Simulation summary

Q: What does DFT (PBE) give for Si4Ge3C [P-43m, no. 215]?
A: The average volume per atom is 18.4 Å^3/atom.

Q: What does SevenNet-0 (machine-learned potential) give for GeSnSi2O8 [Pmmm]?
A: The average volume per atom is 9.6 Å^3/atom.

Q: What does DFT (PBE) give for Zn8S6SeTe [Cm, no. 8]?
A: The average volume per atom is 21.8 Å^3/atom.

Q: What does r2SCAN meta-GGA give for Sr2HfTiO6 [I4/m, no. 87]?
A: The average volume per atom is 12.8 Å^3/atom.